DFT results

## Au4GeBi2S [#121], at the lattice parameters of In4GeBi2S
GGA-PBEsol results
remark: without LO-TO splitting
highest Γ-point phonon frequency: 158 cm⁻¹

## Al5Ga2As2Sb5 [#160], +2.4% axial strain along [0001] at fixed cross-section
HSE results
calculated band gap: 0.89 eV

## MgYPt2 intermetallic [#123]
HSE results
bulk modulus: 121 GPa

## In2Ga3As4Sb [#44]
PET-MAD-S 1.6 (machine-learned potential) results
V/N: 26.2 A^3/atom